Simulation summary

Calculations on Hf$_{2}$ZrTiO$_{8}$ in P-42m, tetragonal with r²SCAN yield a calculated band gap E$_{g}$ of 3.80 eV.